{"compound": "otherwise clean Si(001)(2×1)", "system": "reaction I* + H* → HI(g) (recombinative desorption) at neighbouring atoms of two dimers in one row (Si-I and Ge-H), periodic cell with a 2.36 nm² cross section", "method": "r²SCAN+rVV10", "remark": "a state with two lone dangling bonds may have a lower, spin-polarized form; its k-points omit Γ, so the gap may be too wide", "highest occupied level of the slab relative to the vacuum level after the reaction and removal of any gaseous product [eV]": -5.34, "lowest unoccupied eigenvalue of the final-state slab (E_vac = 0, any gas-phase product removed) [eV]": -4.75}
{"compound": "elementary step HCOOH* → HCO* + OH* over Ru(0001) in the presence of 5.9 preadsorbed CH3 species per nm²", "system": "simulation cell of 1.02 nm² in the surface plane", "method": "rev-vdW-DF2", "remark": "this method missed its lab check on clean surfaces' barriers", "activation energy (Ea) relative to the adsorbed reactant state [eV]": 0.29, "transition-state energy relative to that on the clean surface, both referenced to the gas phase [eV]": 0.16}
{"compound": "orthorhombic Sb2Se3", "system": "interstitial titanium atom (Ti(i))", "method": "r²SCAN+rVV10", "remark": "the spin is unsure; a lower state may be missing", "number of unpaired electrons per defect of charge +4": 0.0, "number of unpaired electrons per defect of charge +3": 1, "number of unpaired electrons per defect of charge +2": 2, "number of unpaired electrons per defect of charge 0": 0.0, "number of unpaired electrons per defect of charge -1": 1, "number of unpaired electrons per defect of charge -2": 0.0}
{"compound": "layered hexagonal (held flat) AlN with Mg on 8.33% of the cation sites and Ti on 8.33% of the cation sites", "system": "clamped to the wurtzite phase's (0001) plane at +3% biaxial strain, one quasi-random Al40Mg4Ti4N48 cell", "method": "r²SCAN+rVV10", "unit-cell volume per cation site [Å3]": 19.41, "c/a ratio": 1.316, "average biaxial film stress σf (compressive negative) [GPa]": -12.4}
{"compound": "reaction Sc(Me-amd)3* → Sc(Me-amd)2* + Me-amd* on Al/Sc-terminated Al3Sc(111) precovered with 3.4 C2H5 per nm²", "system": "2.03 nm² cell, Me-amd: N,N'-dimethylacetamidinate", "method": "r²SCAN+rVV10//rev-vdW-DF2", "remark": "the same calculation in rev-vdW-DF2 missed its lab check on clean surfaces' barriers; the saddle has no imaginary mode on a rigid slab", "activation energy (Ea) relative to the adsorbed reactant state [eV]": 0.51, "Ea,app (from the gas-phase reactant) [eV]": -0.93, "transition-state energy relative to that on the clean surface, both referenced to the gas phase [eV]": 1.59}
{"compound": "the reaction SiH2Cl2* → SiH2Cl* + Cl* on Si-terminated TaSi2(10-12) precovered with 7.9 Br per nm²", "system": "1.53 nm² cell", "method": "rev-vdW-DF2", "remark": "this method missed its lab check on clean surfaces' barriers; the layer has a lower arrangement that the search missed; the surface itself rearranges; the layer rearranges into a higher form than its reference, and a lower one may exist; may include a further rebuilding of the surface; only an estimate, as no saddle converged", "Ea,app (from the gas-phase reactant) [eV]": 1.98}
{"compound": "interstitial Ag in amorphous Ga2O3", "system": "averaged over the lowest-energy site in each cell", "method": "r²SCAN", "remark": "not checked against measurements; a learned potential made the glass", "(1+/2+) double donor level above the valence band [eV]": 0.34}
{"compound": "nitrided Si(001)/SiO2 stack", "system": "added O atom (bonded to 1 H at 0.96 Å and 1 Si at 1.69 Å with an angle of 110°; 0.9 Å into the Si from the interface) at a regular Si-Si bond with added H and OH (charge 0; 1.0 Å into the Si from the interface) in a stack", "method": "PBEsol ΔSCF on HSE06 geometries", "remark": "atoms' shifts narrowly missed their lab check; one small model of the interface; includes this model's interface dipole", "O 1s binding energy shift relative to the average inside the defect-free amorphous SiO2 [eV]": -0.43, "initial-state (IS) core-level shift ΔEIS of O 1s, with the mean binding energy inside the defect-free amorphous SiO2 taken as zero [eV]": 0.46, "core-hole relaxation contribution to the O 1s chemical shift vs. the defect-free a-SiO2 interior average [eV]": -0.89}
{"compound": "an extra Be atom in amorphous Ta39Al14N47", "system": "relaxed from the largest voids, mean over sites", "method": "PBEsol on r²SCAN geometries", "remark": "not checked against measurements; a learned potential made the glass", "insertion energy relative to bulk Be [eV]": 0.24}
{"compound": "La2Si2O7 (amorphous)", "system": "reaction La-O + CH3OH → La-OCH3 + H-O of one molecule with one La-O bond, one bond selected for low TS and product energies, r = 2.16 Å, CN(attacked La) = 6 O, CN(leaving O) = 3 La, angles to the bond at the leaving atom 127° and 138°", "method": "r²SCAN+rVV10", "remark": "a learned potential made the glass; other bonds change too; the starting state may be no true minimum", "ZPVE contribution to the reactant-complex energy (w.r.t. the infinitely separated molecule and glass) [eV]": 0.07}
{"compound": "aluminum (111) (clean starting surface, added chlorine coverage 1.2 nm⁻²)", "system": "recoil ejection of Cl from the surface, momentum imparted along the outward normal to the topmost atom, Cl, held to the surface by 1 Cl-Al bond, 0.83 nm² surface cell at 0 K", "method": "r²SCAN molecular dynamics", "remark": "not checked against measurements; the fragment may still share charge with the slab where its flight was stopped", "outward kinetic energy of the emitted chlorine atom far from the surface, estimated for a recoil of 4.799 eV [eV]": 0.38}
{"compound": "amorphous In-Ga mixed oxide with a molar In-to-Ga ratio of 2:1", "system": "O atom (bonded to 4 In; 3.19 Å from the defect) at an O vacancy (charge +2; the missing O was bonded to 2 In and 1 Ga; nearest metals Ga at 2.0 Å, In at 2.3 Å, In at 2.5 Å, Ga at 2.7 Å and In at 3.0 Å)", "method": "r²SCAN", "remark": "such values missed their lab check; a learned potential made the glass", "¹⁷O NMR quadrupolar coupling parameter C_Q [MHz]": -2.25, "electric field gradient asymmetry parameter": 0.84}
{"compound": "bulk InN (P63mc) in which selenium occupies 6.25% of the nitrogen positions (impurity density 2.0×10²¹ cm⁻³)", "system": "periodically repeated neutral dopants, lattice constants fixed at the undoped r2SCAN values, no SOC", "method": "HSE06 on r²SCAN geometries", "remark": "not checked against measurements", "electron Fermi energy (EF − Ec) with the donors replaced by host atoms and their electrons compensated by jellium [eV]": 2.175}
{"compound": "(10-10) face of beta-Si3N4 carrying 4.5 NH2 and 4.5 NH groups per square nanometer", "system": "etch step (*N)3SiF + HF(g) + H2O(g) → (*N)2SiF2 + *NH + H2O(g) (HF breaking the Si-N back bond, with H2O as the proton's relay), periodic slab with a lateral area of 1.32 nm²", "method": "r²SCAN+rVV10", "slab HOMO energy vs. vacuum before the reaction step [eV]": -5.01, "E_LUMO (slab, before reaction, vs. vacuum) [eV]": -0.74, "highest occupied energy level of the slab relative to vacuum after the reaction step and removal of any gaseous product [eV]": -4.94, "lowest unoccupied orbital energy ε_LUMO of the slab relative to E_vac (post-step, any volatile product removed) [eV]": -0.75}
{"compound": "MoSi2", "space_group": "I4/mmm", "system": "Ir migration by the vacancy mechanism, on Mo's site, paired with a vacancy of Mo, rich limits set by the pure elements or spontaneous vacancies, ignoring other compounds", "method": "RPBE on r²SCAN geometries", "remark": "the same calculation in r2SCAN missed its lab check; may not be converged with the cell's size; an upper bound; diffusion in real samples may be far faster", "activation energy of diffusion with equilibrium vacancies, Mo-rich [eV]": 8.99, "activation energy of diffusion with equilibrium vacancies, Si-rich [eV]": 7.61}
{"compound": "one adsorbed Re atom on an Rh(111) substrate", "method": "PBEsol", "remark": "the same calculation in r2SCAN+rVV10 missed its lab check on metal adatoms", "adsorption energy referenced to the isolated gas-phase atom (negative if bound) [eV]": -6.087}
{"compound": "ferroelectric orthorhombic (Pca2_1) Hf0.5Zr0.5O2(001) sandwiched between CoSi2(110) electrodes under short-circuit conditions", "system": "ordered-alloy film of 8 cation layers, fluorite-structure CoSi2 strained to the film lattice, monodomain with sharp interfaces, polarization relative to the cubic fluorite phase", "method": "PBEsol on r²SCAN+rVV10 geometries", "remark": "the same calculation in r2SCAN+rVV10 missed its lab check; includes any change in the interface's bonding", "ΔφBn on switching P from pointing toward the electrode to pointing away from it [eV]": -0.41}
{"compound": "gaseous TaCl5(SMe2)", "system": "name: pentachloro(dimethyl sulfide)tantalum", "method": "binary-encounter-Bethe (BEB) theory on G0W0 levels//ωB97X-D3(BJ)", "remark": "not checked against measurements", "100 eV total electron ionisation (EI) cross-section [Å²]": 30.6, "200 eV total electron ionisation (EI) cross-section [Å²]": 23.5, "500 eV total electron ionisation (EI) cross-section [Å²]": 13.4, "1000 eV total electron ionisation (EI) cross-section [Å²]": 8.05}
{"compound": "TiSi2", "space_group": "Fddd", "system": "K migration by the vacancy mechanism, on Si's site, paired with a vacancy of Si, axes a < b < c", "method": "PBEsol on r²SCAN geometries", "remark": "not checked against measurements; activation energies built on it missed their lab check", "migration barrier Em (∥ [1-10]) [eV]": 2.00, "upper limit on the migration energy for diffusion in all three dimensions [eV]": 2.09, "maximum saddle-point energy of the dopant-moving jumps, with the lowest dopant–vacancy pair as zero [eV]": 1.73}
{"compound": "non-crystalline In–Ga–Zn oxide with [In]:[Ga]:[Zn] = 1:2:1", "system": "O atom (neighbours Ga at 1.89 Å (which has 4 O), Ga at 1.93 Å (4 O), Zn at 2.04 Å (4 O), Zn at 2.12 Å (4 O); 2.56 Å from the defect) at an O vacancy holding one H (charge +1; as H on metal; the missing O was bonded to 2 Ga and 1 Zn; nearest metals Ga at 1.7 Å, Zn at 2.2 Å, Ga at 2.9 Å, Ga at 3.0 Å and Zn at 3.3 Å)", "method": "HSE06 ΔSCF on r²SCAN geometries", "remark": "not checked against measurements; a learned potential made the glass; includes a lasting rearrangement of the glass; without the cell's charged background, about 0.2 eV higher per unit of positive charge", "ΔBE(O 1s) relative to the O mean in the defect-free film [eV]": 1.16}
{"compound": "amorphous In-Ga mixed oxide with a molar In-to-Ga ratio of 1:5", "system": "In atom (bonded to 5 O; 2.32 Å from the defect) at an O vacancy holding two H (charge +2; as one H on metal and a hydroxyl; the missing O was bonded to 1 In and 2 Ga; nearest metals Ga at 1.8 Å, Ga at 1.9 Å, In at 2.3 Å, Ga at 3.1 Å and Ga at 3.3 Å)", "method": "LAK on r²SCAN geometries", "remark": "such values missed their lab check, which had only other elements; a learned potential made the glass", "¹¹⁵In quadrupolar coupling constant C_Q [MHz]": -114}
{"compound": "tellurobismuthite (Bi2Te3)", "system": "magnesium-on-bismuth substitution (Mg(Bi))", "method": "r²SCAN+rVV10", "QTAIM charge of the Mg atom with the defect in the -1 charge state [e]": 1.61}
{"compound": "amorphous In-Zn mixed oxide with a molar In-to-Zn ratio of 2:1", "system": "O atom (of a hydroxyl; neighbours In at 2.13 Å (which has 6 O), In at 2.16 Å (6 O); H at 0.992 Å; 0.99 Å from the defect) at interstitial H (charge +1; as a hydroxyl; nearest metals In at 2.6 Å, In at 2.7 Å, In at 3.0 Å, In at 3.1 Å and In at 3.1 Å)", "method": "LAK ΔSCF on r²SCAN geometries", "remark": "a learned potential made the glass; includes a lasting rearrangement of the glass; without the cell's charged background, about 0.2 eV higher per unit of positive charge", "ΔBE(O 1s) relative to the O mean in the defect-free film [eV]": 1.02}
{"compound": "initially bare InP(110), after adsorbing 1.4 Cl per nm²", "system": "1.47 nm² cell", "method": "r²SCAN+rVV10", "remark": "a rebuilt layer, which a real surface needn't reach", "number of broken back bonds per cell": 4}